[Slack's formula on r2SCAN+rVV10's elastic constants] cubic BAs (F-43m): lattice thermal conductivity at 300 K by Slack's formula = 216.1 W/(m K); vs experiment: thermal conductivity 1180 W/(m K) (zincblende, single crystal, 298 K, isotopically pure 11B, highest of many spots, time-domain thermoreflectance)
[Slack's formula on r2SCAN's elastic constants] β-diboron trioxide (Cmc21): lattice thermal conductivity at 300 K by Slack's formula = 112.2 W/(m K); vs experiment: B2O3 (amorphous): thermal conductivity 0.58 W/(m K) (300 K)
[Slack's formula on r2SCAN+rVV10's elastic constants] trigonal LiGaGe2Si5As2 (P31m): lattice thermal conductivity at 300 K by Slack's formula = 1.7 W/(m K)
[Slack's formula on r2SCAN's elastic constants] cubic ZnBe3Te4 (P-43m): lattice thermal conductivity at 300 K by Slack's formula = 7.9 W/(m K)